Calculated properties

IrCa$_{4}$ (I4$_{1}$/amd), Ni replacing Ir, 1 in 6 / DFT (r2SCAN) / average DOS within approximately ±0.4 eV of the Fermi level 0.595 states/eV per atom
GaPtGe(110) (F-43m), 8.4 Å film / r2SCAN+SOC (remark: doubtful) / average DOS within approximately ±0.2 eV of the Fermi level 0.516 states/eV per atom
Nb4W2Mo3 (P-3m1), Hf substituting for Nb (14-fold site), 1 in 16 / DFT (r2SCAN) (remark: doubtful: the average over energy may be far from the value at the Fermi level itself, and can even change the other way) / average DOS within approximately ±0.4 eV of the Fermi level 0.609 states/eV per atom
TiMnAl2 (P4/mmm), (110) surface, 3.9 Å film / hybrid DFT (HSE06) / net magnetization 1.19 μB/atom
AlRh$_{2}$Ta(110) (P4/mmm), 6.1 Å film / DFT (r2SCAN) / surface energy per unit area 2.55 J/m^2
AgLiSb$_{2}$O$_{4}$ (Pm) / SOGGA / modulus of rigidity (Hill average) 15.55 GPa / VRH-averaged elastic modulus E 40.93 GPa / max. Γ phonon freq. (computed cell) 645.9 cm^-1 / ν (Hill average) 0.316 / longitudinal acoustic velocity (polycrystalline average) 3.125 km s⁻¹ / speed of sound (shear waves, polycrystal) 1.620 km s⁻¹
MgTe2 (Pnnm), (010) surface, 10.6 Å film / DFT (r2SCAN) / valence band maximum below the vacuum level 4.95 eV
Zr$_{4}$Mg$_{3}$ (P6$_{3}$/m) / hybrid DFT (HSE06) / average DOS within approximately ±0.4 eV of the Fermi level 0.656 states/eV per atom
IrKCs$_{2}$F$_{6}$(110) (Fm-3m), 12.8 Å film / DFT (PBEsol) / valence band maximum below the vacuum level 3.74 eV
BaN$_{3}$Cl (P2$_{1}$/m) / hybrid DFT (HSE06) / calculated energy gap 5.42 eV
CaLaPt4 (F-43m), neutral Ca-on-La antisite, 24-atom cell / hybrid DFT (HSE06) / average DOS within approximately ±0.4 eV of the Fermi level 0.529 states/eV per atom
ZnHfN2 (I-42d), neutral Zn-on-Hf antisite, 32-atom cell, from the pure elements / DFT (r2SCAN) / formation enthalpy 7.16 eV